[r²SCAN] NaLiO (P63/mmc): εs = 10.6
[r²SCAN+rVV10] KNaSe2S (No. 4): εs = 11.2
[r²SCAN+rVV10] RbAgHgS2 (No. 67): εs = 13.6
[r²SCAN+rVV10] ordered TlI1.5Br0.5 (No. 11): εs = 28.6
[r²SCAN] Na2TlBi (No. 225): εs = 351.9
[r²SCAN+rVV10] TlPSe2S (No. 65): εs = 15.0
[r²SCAN] KCa(CO3)F (P-6m2): εs = 7.4
[r²SCAN+rVV10] lead fluorobromide (No. 129): εs = 40.3
[r²SCAN] Li3Sc(BO3)2 (No. 1): εs = 13.7
[r²SCAN+rVV10] sodium trifluoroberyllate (No. 4): εs = 6.0
[r²SCAN] NaBeBN2 (Ima2): εs = 7.6
[r²SCAN+rVV10] Na3PS4 (I-43m): εs = 10.2
[r²SCAN] In2TiO5 (Imm2): εs = 10.4
[r²SCAN+rVV10] sodium hexafluoroantimonate (No. 148): εs = 3.7
[r²SCAN+rVV10] PdSeS (No. 19): εs = 14.1
[r²SCAN] Lu(BF4)F2 (Pca21): εs = 5.5